With HSE06, we obtain for C6H4BrCu2N5 (Cc) a calculated electronic band gap of 2.41 eV.
With r²SCAN+rVV10, we obtain for CsAm2Cl8 (C2/m) a mean net atomic charge of Cs from Bader analysis of 0.88 e, a mean net atomic charge of Am from Bader analysis of 2.11 e and a mean net atomic charge of Cl from Bader analysis of -0.64 e.
Calculations on NpSi3 (Pm-3m) with r2SCAN yield a mean atomic volume of 16.2 Å³ per atom.
Calculations on YAuO3 (Pbcm) with HSE06 yield a calculated direct band gap of 3.77 eV, a calculated fundamental gap including spin–orbit effects of 3.74 eV and a calculated smallest direct gap including spin–orbit coupling (SOC) of 3.74 eV.
With r2SCAN, we obtain for V2Mo (I4/mmm) an enthalpy of formation of -0.09 eV atom⁻¹.
With r2SCAN, we obtain for Y3Ni2Cu (P4/mmm) an ε″ (interband, 3 eV) of 8.3 and an ε″ (interband, 5 eV) of 12.
Calculations on TaRhCu2 (I-4m2) with r2SCAN yield a worst-axis ρ_0λ of 39.8 ×10⁻¹⁶ Ω m².
Calculations on CaPd3F9 (Cc) with r2SCAN yield a band gap pressure coefficient of -33.1 meV/GPa, a calculated volume deformation potential of the band gap a_V of 1.32 eV, a calculated a_V (lowest direct gap) of 1.07 eV, a volume scaling exponent of the magnetic moment of -0.09 and a bulk modulus under hydrostatic loading of 40.0 GPa.